Calculated properties

formula, space group, case, theory, remark, result
Cd2SnPbPAs3, "P1, #1", -, BEEF-vdW, -, volume 30 Å³/atom
MgSc4Ag5, "P4/mmm, #123", "(110) face, 9.4 Å film", r²SCAN+D3(BJ)-ATM, -, density of states within about 0.2 eV of the Fermi level 0.833 states/eV per atom
Mg2Ag3In, "Cmmm, #65", "neutral point defect Va_Ag (next to 6 Ag, 3 In and 5 Mg), 36-atom cell", HSE06, -, density of states within about 0.4 eV of the Fermi level 0.210 states/eV per atom
BaNiF6, "R-3m, #166", "(11-20) face, 3.7 Å film", HSE06, -, electron affinity 6.0 eV
1T-TiSe2, P-3m1, "Au substituting for Ti, 1 in 9", HSE06+D3(BJ), -, substitution energy 5.1 eV
Ag2CuIn4, "C2/m, #12", -, r2SCAN, -, volume 21 Å³/atom
Y3NiAl3Ge2, "P31m, #157", -, r2SCAN, -, lattice constant a 6.935 Å; lattice constant c 4.163 Å
Ta4NbW, "P4/mmm, #123", "(101) face, 9.3 Å film", LDA, doubtful: it includes the strain energy of another functional's geometry, surface energy 3.1 J/m2
Rh3Pt5, I4/mmm, "Zn substituting for Pt (next to 8 Pt and 4 Rh), 20% Zn", GAM, -, density of states within about 0.4 eV of the Fermi level 1.179 states/eV per atom
YRh2Sn, "I4/mmm, #139", "point defect In_Sn, 1 in 8", AM05, doubtful: it includes the strain energy of another functional's geometry, substitution energy 0.2 eV
HgGa2S2Se2, P1, "neutral S vacancy (site 2 of 2), 35-atom cell", HSE06, -, mean outward shift of the defect site's first shell of neighbours -0.292 Å; largest shift of a host atom 1.322 Å
Hf2ZrW3N6, "P3, #143", -, PET-MAD-S 1.6 (machine-learned potential), -, bulk modulus 284 GPa
Cr2Rh3Pt4, "C2/m, #12", "(001) face, 22.9 Å film", r2SCAN, not the ground state; doubtful, mean distance to the nearest neighbour 2.670 Å; distance between the film's outermost nuclei 22.13 Å; shortest distance between two atoms 2.605 Å
CoIn6, "P4/mmm, #123", -, LDA, -, density of states within about 0.4 eV of the Fermi level 0.624 states/eV per atom
Cu4CrFeSi2Se8, "Amm2, #38", -, HSE06, -, magnetic moment 0.5 μB/atom
Ti4AuGaC2, "P-6m2, #187", "(11-20) face, 7.6 Å film", r2SCAN, -, work function 3.4 eV
AgCu3Al6, "P3m1, #156", "point defect Hg_Al (site 2 of 6), 1 in 18", r²SCAN+SOC, -, substitution energy 0.3 eV
V2CS2, "R-3m, #166", "point defect Bi_S, 1 in 14", r²SCAN+rVV10, -, substitution energy 1.1 eV
CaAu2AgAl2, P-3m1, -, MACE-MPA-0 (machine-learned potential), -, shear modulus (Hill average) 30.79 GPa; Young's modulus (Hill average) 79.75 GPa; elastic constant C11 139.7 GPa; elastic constant C12 60.42 GPa; elastic constant C13 42.44 GPa; elastic constant C33 65.88 GPa
La9In3O2, "P-3m1, #164", "point defect Ge_In (site 2 of 2), 1 in 6", r²SCAN+SOC, doubtful: it includes the strain energy of another functional's geometry, substitution energy 0.1 eV
Na2AgTlCl6, "R3, #146", -, DD-r²SCANH, doubtful, calculated widest gap near the Fermi level 2.920 eV
Ba2MgSbO6, "Fm-3m, #225", "neutral point defect N_i, 30-atom cell", LDA, -, density of states within about 0.4 eV of the Fermi level 0.125 states/eV per atom
ScZr8, "P6/mmm, #191", "(10-10) face, 14.9 Å film", r²SCAN+SOC, -, work function 4.2 eV
TiNb5C2As2, "Amm2, #38", -, r2SCAN, -, formation energy -0.8 eV/atom
NaCuZrS3, Cmcm, "Cd substituting for Cu, 1 in 6", r2SCAN, -, lattice constant a 3.711 Å; lattice constant b 13.07 Å; lattice constant c 9.899 Å; mean distance from the doped site to its 4 nearest neighbours 2.453 Å; change in volume per atom 2.173 %
V3Ru3Ga2, "R3m, #160", "(11-20) face, 6.3 Å film", HSE06, -, density of states within about 0.2 eV of the Fermi level 0.419 states/eV per atom
GaS2, "P-1, #2", "2D sheet, 3 layers", vdW-DF-cx, -, electron effective mass 0.36 m_e
AuAl, Pnma, -, MS0, doubtful: the cell's symmetry or starting geometry may have kept it from a lower structure, density of states within about 0.4 eV of the Fermi level 0.229 states/eV per atom
beta1-Ni3Si, -, "point defect Re_Si, 25% Re", LAK, -, density of states within about 0.4 eV of the Fermi level 0.820 states/eV per atom
MgCd2ZnTe3S, "Cm, #8", -, LDA, -, hole mass (harmonic mean over directions) 0.244 m_e
Mg6LaCu2, "P4/mmm, #123", "point defect Mn_Cu, 25% Mn", r2SCAN, "doubtful: the k-mesh, or the interpolation on it, may be too coarse", density of states within about 0.4 eV of the Fermi level 0.503 states/eV per atom; spin polarisation near the Fermi level -2.69 %
Bi2S2Se, Immm, "(010) surface, 8.3 Å film", LDA, -, ionization potential 5.5 eV